Task: estimate the DFT-LDA result for In3V2NiSe6 [P-62m].
Answer: net magnetization 0.0 Bohr magnetons per atom

Q: What does PBEsol+SOC give for Co4HfV3 [Im-3m]?
A: The net magnetization is 0.9 Bohr magnetons per atom.

Task: estimate the DFT (PBEsol) result for PdNi2In [P4/mmm].
Answer: net magnetization 0.2 Bohr magnetons per atom

Q: What does r2SCAN meta-GGA give for CrAg3Te4 [P-43m]?
A: The net magnetization is 0.1 Bohr magnetons per atom.